transition-state theory on optB88-vdW//r2SCAN+rVV10 run on pristine TiN(100), MoO2Cl2 adsorbed on a full inhibitor layer of hexanethiol (bound by HexSH → C6H13S* + ½ H2; 5.6 per nm²), 1.78 nm² supercell, gas pressure 10 Pa (remark: not checked against measurements; its electronic state is in doubt; with estimated vibrations) finished: common logarithm of the fraction of sites occupied by the intact molecule at equilibrium at 400 °C, disregarding reactions = -10.1